With r²SCAN on r²SCAN+rVV10 geometries, we obtain for a surface Ru atom (bonded to H and 9 Ru, and to Si of the adsorbate; 0.1 Å above the adsorbate-free surface's top heavy atom; one of 3 alike) beside intact adsorbed SiH3 on Ru(0001) (clean surface) (adsorbed at an areal density of 0.99/nm²) (remark: at best metastable, as a reacted form is lower) a Bader charge of Ru (ground state) of -0.14 e and a Bader charge of Ru (with the core hole, counting its charge) of -0.41 e.